luzonite Ga0.75Al0.25As [#215], Si interstitial defect (Si_i), ordered alloy | r2SCAN | QTAIM charge of the Si atom with the defect in the +2 charge state: 0.35 e | QTAIM charge of the Si atom with the defect in the 0 charge state: 0.28 e | QTAIM charge of the Si atom with the defect in the -2 charge state: 0.42 e
ordered AlSb0.75As0.25 [#215], Si atom occupying an Al lattice site (SiAl), ordered alloy | r²SCAN+rVV10 | QTAIM charge of the Si atom with the defect in the +1 charge state: 0.42 e
ordered Mg0.5Zn0.5Se [#115], Si interstitial defect (Si_i), ordered alloy | r²SCAN+rVV10 (remark: the guest may have taken a host atom's site) | QTAIM charge of the Si atom with the defect in the +4 charge state: 2.15 e